Relaxed structures from a DFT study of Ta on Si's site at the perfect screw dislocation in Si (Fd-3m)

They can include metastable forms and reference structures, such as a clean host or a free molecule. Learned potentials proposed many of the starting structures, and made any amorphous part.

The defect in the dipole's cell (Si575Ta, net moment 1 μB), relaxed in r2SCAN:
576
Lattice="20.3435 -18.8596 1.9249 19.8426 18.8596 -1.9245 0 0 15.3992" pbc="T T T"
Si 28.899 9.831 -0.97
Si 26.661 9.099 -0.757
Si 13.284 8.968 -0.679
Si 24.451 5.95 -0.576
Si 13.283 6.611 -0.619
Si 24.412 13.014 -0.583
Si 17.772 5.877 -0.462
Si 19.991 6.683 -0.459
Si 19.978 9.04 -0.499
Si 15.504 9.774 -0.549
Si 22.2 9.843 -0.548
Si 15.499 12.133 -0.513
Si 22.19 12.203 -0.491
Si 17.719 12.935 -0.444
Si 17.806 3.523 -0.322
Si 17.693 15.29 -0.312
Si 19.906 16.104 -0.294
Si 15.749 0.368 -0.021
Si 22.415 0.418 0.014
Si 39.046 0.384 0.009
Si 19.84 18.456 -0.047
Si 13.582 -0.447 0.054
Si 5.592 0.441 0.081
Si 28.733 0.62 0.215
Si 13.512 -2.805 0.364
Si 5.486 2.785 0.361
Si 34.524 3.481 0.377
Si 24.637 -3.488 0.457
Si 32.304 2.667 0.494
Si 11.325 -3.693 0.644
Si 7.719 3.506 0.613
Si 11.313 -6.011 0.715
Si 7.712 5.88 0.714
Si 30.045 6.711 0.822
Si 29.142 -9.036 0.933
Si 29.136 -6.671 0.863
Si 26.788 -2.533 0.861
Si 30.041 9.06 0.907
Si 9.06 -6.673 1.035
Si 9.925 9.013 0.988
Si 27.8 6.072 1.127
Si 9.927 6.649 1.06
Si 31.347 -5.892 1.204
Si 27.775 3.775 1.179
Si 12.159 9.763 1.203
Si 25.55 9.856 1.223
Si 31.329 -3.513 1.303
Si 25.546 12.22 1.292
Si 6.763 -2.661 1.376
Si 12.211 2.68 1.355
Si 25.667 2.74 1.372
Si 14.414 5.847 1.351
Si 16.637 6.647 1.437
Si 23.34 6.697 1.377
Si 16.627 9.004 1.391
Si 23.326 9.059 1.358
Si 18.849 9.807 1.427
Si 14.373 12.917 1.4
Si 4.543 -3.483 1.496
Si 33.563 -2.792 1.542
Si 14.433 3.489 1.495
Si 21.117 5.9 1.468
Si 18.837 12.163 1.474
Si 21.055 12.968 1.458
Si 10.291 -0.545 1.606
Ta 26.179 0.188 1.645
Si 18.936 2.736 1.633
Si 21.151 3.542 1.598
Si 21.024 15.322 1.602
Si 33.434 -0.448 1.819
Si 2.189 0.415 1.905
Si 12.412 0.357 1.887
Si 19.021 0.386 1.906
Si 35.67 0.361 1.913
Si 16.807 -0.425 1.958
Si 23.641 -0.362 1.974
Si 6.675 -0.338 2.028
Si 19.15 -16.123 2.177
Si 21.363 -15.309 2.201
Si 21.291 -3.546 2.24
Si 16.844 -2.777 2.194
Si 21.344 -12.955 2.335
Si 19.093 -6.701 2.349
Si 14.631 -3.578 2.294
Si 23.493 -2.715 2.316
Si 35.644 2.705 2.256
Si 4.359 3.57 2.288
Si 16.882 -12.216 2.369
Si 23.563 -12.156 2.415
Si 16.876 -9.858 2.423
Si 19.097 -9.057 2.387
Si 14.642 -5.931 2.422
Si 21.31 -5.898 2.369
Si 14.659 -13.017 2.453
Si 23.562 -9.8 2.452
Si 25.786 -6.648 2.545
Si 10.157 -2.769 2.511
Si 31.152 3.492 2.535
Si 12.429 -9.068 2.615
Si 25.783 -9 2.597
Si 12.428 -6.724 2.627
Si 28.075 -3.585 2.704
Si 28.592 0.589 2.698
Si 8.816 2.868 2.661
Si 31.154 5.858 2.674
Si 28.034 -5.93 2.757
Si 8.712 0.562 2.935
Si 28.897 9.836 2.887
Si 7.937 -5.861 3.029
Si 28.898 2.887 3.01
Si 32.501 -6.744 3.123
Si 11.061 5.849 3.054
Si 26.673 6.719 3.12
Si 26.666 9.077 3.125
Si 7.948 -3.493 3.152
Si 11.065 3.483 3.188
Si 13.286 6.636 3.236
Si 13.277 8.999 3.177
Si 30.243 -2.783 3.268
Si 24.515 3.488 3.342
Si 24.471 5.872 3.272
Si 19.974 9.032 3.347
Si 15.503 9.783 3.301
Si 22.196 9.835 3.296
Si 15.492 12.14 3.336
Si 24.408 13.002 3.256
Si 17.764 5.87 3.383
Si 19.986 6.674 3.382
Si 22.187 12.194 3.355
Si 17.712 12.942 3.407
Si 34.7 -3.587 3.453
Si 3.391 -2.716 3.479
Si 15.574 2.702 3.475
Si 22.284 2.741 3.528
Si 17.793 3.513 3.517
Si 17.685 15.299 3.541
Si 36.914 -2.783 3.552
Si 19.898 16.108 3.561
Si 3.237 -0.377 3.82
Si 20.154 -0.41 3.844
Si 36.856 -0.43 3.78
Si 15.62 0.359 3.829
Si 22.365 0.388 3.792
Si 32.378 0.354 3.84
Si 39.067 0.383 3.832
Si 19.821 18.458 3.826
Si 26.547 -0.768 3.867
Si 13.392 -0.454 3.933
Si 5.404 0.436 3.901
Si 22.49 -16.096 4.1
Si 18.022 -15.348 4.134
Si 17.956 -3.568 4.137
Si 20.166 -2.759 4.122
Si 30.21 -0.535 4.101
Si 13.495 -2.798 4.211
Si 5.472 2.793 4.213
Si 34.506 3.483 4.241
Si 18.001 -12.992 4.274
Si 24.686 -12.937 4.343
Si 20.222 -12.187 4.269
Si 20.215 -9.832 4.314
Si 15.759 -6.722 4.335
Si 22.429 -6.681 4.319
Si 17.977 -5.923 4.265
Si 24.64 -3.544 4.289
Si 13.541 -12.235 4.424
Si 15.76 -9.079 4.364
Si 22.438 -9.036 4.364
Si 24.654 -5.896 4.433
Si 32.278 2.684 4.375
Si 26.91 -12.16 4.519
Si 13.542 -9.882 4.494
Si 26.911 -9.807 4.54
Si 11.262 -3.52 4.458
Si 7.659 3.681 4.502
Si 11.27 -5.894 4.552
Si 26.931 -2.924 4.578
Si 7.671 5.999 4.583
Si 29.154 -6.722 4.749
Si 30.018 6.651 4.667
Si 29.146 -9.072 4.798
Si 30.02 9.016 4.751
Si 9.053 -6.662 4.895
Si 9.927 6.655 4.914
Si 9.934 9.01 4.855
Si 31.399 -6.027 5.042
Si 27.804 5.874 4.998
Si 31.419 -3.705 5.122
Si 27.814 3.493 5.076
Si 12.161 9.773 5.085
Si 25.534 9.875 5.067
Si 25.531 12.229 5.143
Si 6.771 -2.694 5.197
Si 12.219 2.654 5.234
Si 14.412 5.836 5.199
Si 23.336 6.679 5.202
Si 16.626 9.002 5.24
Si 23.323 9.046 5.194
Si 4.548 -3.5 5.334
Si 25.595 2.725 5.303
Si 14.44 3.472 5.347
Si 21.112 5.895 5.309
Si 16.636 6.642 5.286
Si 18.849 9.806 5.273
Si 18.838 12.164 5.32
Si 14.379 12.916 5.262
Si 21.06 12.972 5.304
Si 33.594 -2.81 5.39
Si 21.143 3.538 5.428
Si 21.032 15.329 5.447
Si 8.692 0.531 5.457
Si 18.925 2.733 5.469
Si 6.571 -0.371 5.734
Si 33.6 -0.448 5.661
Si 18.995 0.381 5.712
Si 25.64 0.379 5.684
Si 35.781 0.361 5.75
Si 16.798 -0.432 5.753
Si 23.421 -0.401 5.785
Si 2.187 0.414 5.804
Si 12.308 0.328 5.879
Si 19.157 -16.127 6.021
Si 21.37 -15.319 6.047
Si 16.827 -2.783 6.033
Si 14.617 -3.591 6.138
Si 21.288 -3.544 6.08
Si 23.507 -2.741 6.146
Si 35.664 2.702 6.096
Si 4.355 3.569 6.144
Si 21.348 -12.965 6.183
Si 16.877 -12.216 6.223
Si 19.096 -9.056 6.24
Si 19.089 -6.7 6.202
Si 21.309 -5.899 6.219
Si 14.654 -13.017 6.315
Si 23.568 -12.167 6.266
Si 16.875 -9.858 6.276
Si 23.56 -9.814 6.304
Si 14.633 -5.946 6.262
Si 12.408 -9.087 6.437
Si 25.789 -9.043 6.447
Si 12.41 -6.729 6.429
Si 25.783 -6.688 6.399
Si 8.826 2.753 6.369
Si 31.116 3.487 6.416
Si 10.167 -2.879 6.505
Si 31.133 5.856 6.537
Si 28.025 -5.968 6.633
Si 28.054 -3.632 6.573
Si 30.314 -0.587 6.646
Si 28.892 9.817 6.73
Si 10.274 -0.574 6.784
Si 7.919 -5.859 6.887
Si 11.045 5.846 6.907
Si 26.655 6.722 6.922
Si 26.658 9.073 6.944
Si 32.503 -6.731 7.027
Si 7.917 -3.494 7.03
Si 30.275 -2.894 6.97
Si 28.907 2.757 7.034
Si 11.035 3.477 7.016
Si 13.284 8.968 7.028
Si 24.445 5.907 7.122
Si 13.283 6.611 7.084
Si 22.201 9.836 7.137
Si 24.411 13.013 7.114
Si 24.46 3.546 7.222
Si 17.771 5.876 7.232
Si 19.991 6.678 7.229
Si 19.977 9.037 7.195
Si 15.504 9.774 7.153
Si 15.498 12.133 7.19
Si 22.19 12.198 7.201
Si 34.704 -3.589 7.315
Si 3.409 -2.718 7.321
Si 15.591 2.708 7.332
Si 17.717 12.935 7.257
Si 36.912 -2.781 7.415
Si 22.242 2.758 7.38
Si 17.804 3.521 7.367
Si 17.69 15.291 7.392
Si 19.903 16.106 7.407
Si 32.36 0.317 7.551
Si 22.257 0.407 7.645
Si 19.836 18.458 7.648
Si 3.365 -0.375 7.678
Si 13.58 -0.449 7.748
Si 20.062 -0.409 7.689
Si 26.663 -0.406 7.688
Si 36.842 -0.43 7.667
Si 15.747 0.366 7.668
Si 39.04 0.386 7.7
Si 5.593 0.441 7.782
Si 22.484 -16.093 7.961
Si 18.033 -15.342 7.978
Si 17.941 -3.567 7.981
Si 20.151 -2.759 7.962
Si 28.762 0.54 7.966
Si 18.008 -12.987 8.121
Si 20.227 -12.183 8.115
Si 17.964 -5.923 8.114
Si 24.64 -3.521 8.132
Si 13.508 -2.808 8.063
Si 5.486 2.784 8.062
Si 34.516 3.47 8.077
Si 24.688 -12.937 8.204
Si 20.22 -9.828 8.163
Si 15.75 -9.081 8.215
Si 22.441 -9.028 8.212
Si 15.745 -6.724 8.186
Si 22.434 -6.672 8.168
Si 32.296 2.647 8.192
Si 13.522 -12.228 8.278
Si 13.523 -9.863 8.342
Si 24.657 -5.878 8.273
Si 11.322 -3.699 8.344
Si 26.86 -2.715 8.313
Si 7.72 3.505 8.316
Si 26.904 -12.141 8.421
Si 26.909 -9.794 8.424
Si 11.309 -6.018 8.415
Si 7.713 5.879 8.419
Si 30.015 6.677 8.526
Si 29.156 -6.719 8.613
Si 30.023 9.036 8.607
Si 29.151 -9.071 8.663
Si 9.056 -6.683 8.735
Si 9.924 9.016 8.719
Si 27.763 6.011 8.837
Si 9.927 6.65 8.777
Si 31.361 -5.908 8.911
Si 27.748 3.691 8.898
Si 12.16 9.764 8.912
Si 25.547 9.856 8.915
Si 31.357 -3.531 9.013
Si 23.321 9.065 9.046
Si 25.545 12.22 8.987
Si 6.762 -2.662 9.075
Si 12.215 2.678 9.057
Si 14.417 5.846 9.053
Si 16.641 6.644 9.137
Si 23.327 6.707 9.058
Si 16.629 9.002 9.092
Si 18.851 9.804 9.124
Si 14.374 12.915 9.107
Si 4.542 -3.484 9.195
Si 33.582 -2.801 9.246
Si 25.563 2.797 9.164
Si 14.438 3.487 9.196
Si 21.108 5.905 9.164
Si 18.837 12.162 9.173
Si 21.055 12.967 9.153
Si 10.296 -0.545 9.307
Si 18.921 2.737 9.33
Si 21.132 3.549 9.293
Si 21.024 15.322 9.3
Si 33.454 -0.455 9.502
Si 25.469 0.44 9.46
Si 23.318 -0.389 9.615
Si 2.186 0.418 9.602
Si 12.42 0.355 9.589
Si 18.981 0.387 9.608
Si 35.682 0.361 9.603
Si 16.78 -0.43 9.659
Si 6.676 -0.339 9.728
Si 19.151 -16.122 9.875
Si 21.364 -15.307 9.9
Si 21.271 -3.543 9.924
Si 16.837 -2.782 9.895
Si 21.345 -12.952 10.035
Si 19.086 -6.702 10.047
Si 14.624 -3.586 9.994
Si 23.479 -2.727 9.979
Si 35.65 2.706 9.953
Si 4.36 3.575 9.988
Si 16.878 -12.221 10.069
Si 23.564 -12.151 10.116
Si 16.873 -9.862 10.123
Si 19.095 -9.058 10.087
Si 14.634 -5.941 10.122
Si 21.304 -5.897 10.065
Si 14.654 -13.025 10.153
Si 23.564 -9.794 10.154
Si 25.788 -6.634 10.246
Si 10.159 -2.769 10.211
Si 31.152 3.489 10.233
Si 12.415 -9.085 10.315
Si 25.784 -8.989 10.3
Si 12.419 -6.737 10.327
Si 28.034 -3.5 10.356
Si 8.818 2.865 10.362
Si 31.153 5.855 10.375
Si 28.023 -5.868 10.45
Si 28.799 0.569 10.473
Si 8.713 0.56 10.634
Si 28.896 9.839 10.586
Si 7.936 -5.862 10.726
Si 28.902 2.878 10.738
Si 32.5 -6.743 10.839
Si 7.949 -3.494 10.85
Si 11.066 5.843 10.759
Si 26.661 6.737 10.817
Si 26.664 9.09 10.82
Si 11.069 3.478 10.892
Si 13.289 6.635 10.939
Si 13.28 8.999 10.881
Si 30.241 -2.766 10.952
Si 24.439 5.953 10.983
Si 19.975 9.033 11.047
Si 15.507 9.782 11.003
Si 22.195 9.841 10.99
Si 15.494 12.139 11.04
Si 24.408 13.005 10.952
Si 24.447 3.602 11.078
Si 17.766 5.869 11.086
Si 19.986 6.676 11.086
Si 22.187 12.198 11.05
Si 17.714 12.942 11.108
Si 34.695 -3.588 11.17
Si 3.39 -2.715 11.177
Si 15.578 2.7 11.179
Si 22.246 2.775 11.241
Si 17.796 3.512 11.225
Si 17.685 15.298 11.245
Si 36.911 -2.783 11.26
Si 26.748 -0.35 11.277
Si 19.899 16.107 11.262
Si 3.234 -0.376 11.517
Si 36.862 -0.429 11.479
Si 15.626 0.359 11.545
Si 22.282 0.425 11.525
Si 39.071 0.385 11.53
Si 19.82 18.457 11.528
Si 13.397 -0.455 11.64
Si 20.099 -0.4 11.56
Si 5.403 0.437 11.598
Si 32.483 0.361 11.551
Si 22.491 -16.093 11.799
Si 18.026 -15.344 11.833
Si 17.958 -3.565 11.838
Si 20.17 -2.751 11.823
Si 30.36 -0.534 11.835
Si 13.499 -2.799 11.914
Si 5.472 2.794 11.912
Si 34.518 3.494 11.938
Si 18.005 -12.987 11.973
Si 24.688 -12.931 12.043
Si 20.226 -12.179 11.969
Si 20.221 -9.821 12.014
Si 15.759 -6.722 12.035
Si 22.438 -6.657 12.016
Si 17.977 -5.92 11.966
Si 24.626 -3.483 11.967
Si 13.54 -12.236 12.123
Si 15.759 -9.079 12.063
Si 22.443 -9.016 12.063
Si 24.659 -5.846 12.122
Si 26.829 -2.633 12.109
Si 32.296 2.69 12.069
Si 26.912 -12.15 12.22
Si 13.541 -9.883 12.194
Si 26.91 -9.793 12.242
Si 11.265 -3.519 12.158
Si 7.659 3.683 12.2
Si 11.27 -5.893 12.251
Si 7.672 6.001 12.28
Si 30.027 6.67 12.364
Si 30.026 9.031 12.45
Si 29.128 -9.014 12.507
Si 29.121 -6.637 12.464
Si 9.929 9.024 12.541
Si 9.054 -6.658 12.594
Si 9.925 6.665 12.606
Si 31.385 -6.006 12.749
Si 27.806 5.923 12.693
Si 31.369 -3.685 12.839
Si 27.812 3.557 12.764
Si 12.157 9.781 12.782
Si 25.533 9.888 12.765
Si 25.532 12.238 12.841
Si 6.773 -2.693 12.895
Si 12.223 2.649 12.934
Si 14.416 5.834 12.9
Si 23.32 6.725 12.92
Si 16.63 9.001 12.94
Si 23.316 9.078 12.901
Si 4.549 -3.499 13.031
Si 25.578 2.854 13.001
Si 21.109 5.907 13.02
Si 16.639 6.641 12.989
Si 18.853 9.806 12.975
Si 18.842 12.164 13.02
Si 14.375 12.919 12.962
Si 21.063 12.97 13.004
Si 33.568 -2.806 13.099
Si 25.618 0.509 13.114
Si 14.443 3.471 13.05
Si 21.036 15.328 13.147
Si 8.692 0.531 13.155
Si 18.929 2.738 13.185
Si 21.141 3.551 13.159
Si 6.57 -0.37 13.432
Si 33.649 -0.446 13.387
Si 16.814 -0.427 13.476
Si 23.448 -0.364 13.456
Si 2.187 0.414 13.504
Si 19.016 0.388 13.459
Si 35.817 0.365 13.463
Si 12.31 0.326 13.583
Si 19.161 -16.124 13.72
Si 21.374 -15.313 13.746
Si 16.839 -2.777 13.739
Si 14.626 -3.585 13.84
Si 21.303 -3.523 13.787
Si 23.521 -2.702 13.846
Si 35.67 2.707 13.796
Si 4.356 3.572 13.842
Si 21.353 -12.956 13.882
Si 16.885 -12.207 13.921
Si 19.103 -9.045 13.939
Si 19.1 -6.688 13.902
Si 21.321 -5.881 13.919
Si 14.663 -13.007 14.013
Si 23.573 -12.152 13.965
Si 16.881 -9.849 13.975
Si 23.567 -9.794 14.002
Si 14.639 -5.94 13.963
Si 12.414 -9.077 14.136
Si 25.794 -9.009 14.142
Si 12.415 -6.721 14.128
Si 25.784 -6.643 14.089
Si 8.825 2.753 14.066
Si 31.134 3.501 14.105
Si 10.168 -2.877 14.204
Si 31.145 5.872 14.231
Si 27.973 -5.775 14.316
Si 27.901 -3.339 14.273
Si 30.354 -0.54 14.367
Si 10.273 -0.573 14.483
Si 7.921 -5.853 14.586
Si 11.046 5.845 14.595
Si 26.662 6.757 14.623
Si 32.495 -6.721 14.727
Si 7.919 -3.49 14.729
Si 30.208 -2.839 14.681
Si 28.912 2.833 14.707
Si 11.035 3.477 14.71
Si 26.857 -0.512 14.827
Si 24.477 3.605 14.945
Si 34.692 -3.586 15.016
Si 3.411 -2.719 15.02
Si 15.593 2.709 15.036
Si 36.905 -2.781 15.116
Si 22.28 2.763 15.093
Si 32.392 0.345 15.257
Si 3.365 -0.375 15.377
Si 20.172 -0.39 15.414
Si 36.851 -0.432 15.383
Si 22.485 -16.092 15.66
Si 18.038 -15.337 15.678
Si 17.963 -3.552 15.685
Si 20.18 -2.743 15.678
Si 18.013 -12.982 15.82
Si 20.232 -12.177 15.814
Si 17.977 -5.911 15.816
Si 24.689 -12.933 15.901
Si 20.225 -9.821 15.862
Si 15.759 -9.071 15.914
Si 22.447 -9.016 15.911
Si 15.756 -6.713 15.886
Si 22.444 -6.657 15.87
Si 13.533 -12.216 15.975
Si 13.531 -9.851 16.041
Si 24.668 -5.852 15.974
Si 26.905 -12.134 16.115
Si 26.908 -9.783 16.113
